| crystal | space group | system | lab value | functional | result |
|---|---|---|---|---|---|
| ScSn₂TaO₆ | R3m, #160 | - | - | r2SCAN | cell volume per atom 13.8 A^3/atom |
| ScOs | Pm-3m, #221 | - | - | r2SCAN, from the Fermi surface | mean intraband plasma frequency 8.10 eV |
| Mo₂AlSi₂ | I4/mmm, #139 | - | - | r2SCAN | cell volume per atom 14.2 A^3/atom |
| MgGa₂As₂Se₄ | P-3m1, #164 | - | - | optB86b-vdW | magnetization M 0.00 μ_B/atom |
| IrBe2 | I4/mmm | - | - | anisotropic Eliashberg theory in PBEsol | critical temperature within the anisotropic Migdal–Eliashberg formalism 0.3 K |
| Tl₃Bi₂I₉ | P-3m1, #164 | - | - | r2SCAN+rVV10 | heat of formation -0.51 eV atom⁻¹ |
| GeICl | Pmmn, #59 | - | - | rev-vdW-DF2 | magnetization M 0.00 μ_B/atom |
| RbAuP | C2/m, #12 | - | - | HSE06 with spin-orbit coupling | HSE06 direct–fundamental gap difference including SOC 0.62 eV; SOC-induced band gap narrowing (HSE06) 0.00 eV |
| NaCo₂P₂ | I4/mmm, #139 | - | - | r2SCAN | intrinsic resistivity at 300 K 20.7 μΩ-cm |
| CaCu₂S₂ | P-3m1, #164 | - | - | r2SCAN | r2SCAN full-QHA average linear CTE at 300 K 23.7 ppm/°C; fraction of the positive thermal expansion cancelled by negative-Grüneisen phonons at 300 K (r2SCAN) 0.0 % |
| Sc₃BCl₃ | Pm-3m, #221 | - | - | r2SCAN | cell volume per atom 18.6 A^3/atom |
| Rb₃TlCl₄ | P4/mmm, #123 | - | - | r2SCAN+rVV10 | cell volume per atom 28.8 A^3/atom |
| Sr3Mg5BeN6 | Cmc21 | - | - | r2SCAN+rVV10 | density ρ 3.90 g/cc; energy above the lowest-energy combination of other phases 85 meV/atom; atomization energy per atom 4.07 eV atom⁻¹ |
| NiPS4 | P-1 | - | - | r2SCAN | magnetization M 0.00 μ_B/atom |
| NaBiTi₂O₆ | R3, #146 | - | - | r2SCAN | electronic contribution to the dielectric constant from r2SCAN 6.01 |
| CeRuN₂ | P4/mmm, #123 | - | - | a learned potential, harmonic, on a structure that the potential relaxed and DFT didn't | MLIP-predicted lowest ω_opt(Γ) (< 0 if imaginary) 138 cm⁻¹; maximum phonon frequency at Γ from a machine-learned interatomic potential (no NAC) 686 cm⁻¹; MLIP-predicted frequency of the softest cell-doubling mode (negative for an unstable mode) 58 cm⁻¹; MLIP minimum phonon frequency ω_min (negative if imaginary, otherwise 0) 0 cm⁻¹; upper limit of the phonon spectrum predicted by an ML potential 829 cm⁻¹; average phonon frequency from a machine-learning interatomic potential 307 cm⁻¹ |
| calcite-type InBO₃ | - | - | band gap = 5.3 eV (calcite type, powder) | HSE06 | computed band-gap energy 4.71 eV |
| ordered K₀.₅Na₀.₅BO₂ | R3, #146 | - | - | r2SCAN | high-frequency dielectric constant ε∞ 2.34; wavenumber of the softest optical phonon 68 cm⁻¹; frequency of the highest optical mode at the Γ point (LO–TO splitting included) 1560 cm⁻¹; Pekar factor 1/ε∞ − 1/ε_0 0.281 |
| NaBa₂O | Cmme, #67 | wavelength: 633, thickness: 10 | - | r2SCAN+rVV10 | reflectance difference between polarizations at 633 nm 5 points |
| PbGa₂SiS₆ | P1, #1 | - | - | r2SCAN+rVV10 | static dielectric constant κ 14.3 |
| wurtzite AlSb | P6₃mc, #186 | - | AlSb (F-43m): smallest direct gap = 2.22 eV (300 K); AlSb (zincblende, F-43m): band gap = 1.6 eV (0 K) | HSE06 | computed smallest direct band-gap energy Eg,dir 1.64 eV; computed Eg^SOC 1.41 eV |
| CsGaAs | P-6m2, #187 | - | - | r2SCAN | width of the transparency window above the lowest plasmon 0.00 eV; hyperbolic bandwidth 0.60 eV; chroma in the L*a*b* color space 13; L* value 57; a* (+ red, − green) -9; b* -9 |
| RbB₅C | P4mm, #99 | - | - | r2SCAN | high-frequency dielectric constant ε∞ 5.91; min. optical phonon freq. (Γ point) 214 cm⁻¹; frequency of the highest optical mode at the Γ point (LO–TO splitting included) 1199 cm⁻¹ |
| LuYRuPt | F-43m | - | - | r2SCAN | magnetization M 0.00 μ_B/atom |
| Li₂ScCu₂As₂ | R-3m, #166 | - | - | PBEsol | heat of formation -0.64 eV atom⁻¹ |
| Li₂O₂ | Pnma, #62 | - | Li2O2 (hexagonal, P63/mmc): formation enthalpy = -633.9 kJ/mol (298 K) | r2SCAN | heat of formation -1.51 eV atom⁻¹ |
| Mg₄As₂N | I4/mmm, #139 | - | - | r2SCAN | line resistivity at 8 nm linewidth and 300 K (square cross-section, r2SCAN) 78.6 μΩ-cm |
| LiAu₂P | I4₁/amd, #141 | - | - | r2SCAN+rVV10 | magnetization M 0.00 μ_B/atom |
| Zn₂ScGaO₅ | R3m, #160 | - | - | HSE06 | heat of formation -2.26 eV atom⁻¹ |
| Rb₂NiBr₆ | I4/mmm, #139 | - | - | r2SCAN+rVV10 | density ρ 4.48 g/cc; energy above the lowest-energy combination of other phases 78 meV/atom; atomization energy per atom 2.80 eV atom⁻¹ |
| Ru₂NbAl | Fm-3m, #225 | - | - | r2SCAN | density ρ 9.18 g/cc; energy above the lowest-energy combination of other phases -194 meV/atom; atomization energy per atom 6.40 eV atom⁻¹; DOS(EF) 0.04 per eV per atom |
| ScRhH₃ | Cmcm, #63 | - | - | r2SCAN | intrinsic resistivity at 300 K 8.4 μΩ-cm |